DFT results

Compound, Symmetry, experiment, Functional, Remark, Formation energy [eV atom⁻¹]
Ga2Ti3, P4/mbm, -, LDA, -, -0.45
zinc-blende CdSe, F-43m, CdSe (P63mc): formation enthalpy = -144.8 kJ/mol, LDA, -, -0.54
Ag4MgNiS8Si2, Amm2, -, r²SCAN, -, -0.60
Al2Fe3Ga, P-3m1, -, GGA-PBEsol, -, -0.30
MgS3Se2Zn4, R3m, -, r²SCAN, -, -1.06
SSeTe2Zn4, I-4, -, GGA-PBEsol, -, -0.55
Ba4Au2BiP, Pmmm, -, PET-OMat-S+D3(BJ) (machine-learned potential), -, -0.85
Ni4Si6Y, I-42m, -, vdW-DF-cx, doubtful: it includes the strain energy of another functional's geometry, -0.48